{"compound": "tetragonal Fe5Pt4", "space_group": "No. 139", "method": "GGA-PBEsol", "volume [Å³ per atom]": 13.2}
{"compound": "Ti2TeSe6", "space_group": "C2/m", "system": "sheet, 1 layer", "method": "r2SCAN+D3(BJ)", "mean distance to the nearest neighbour [Å]": 2.571, "height between the outermost atoms [Å]": 3.136, "lattice constant a [Å]": 3.687, "lattice constant b [Å]": 19.41}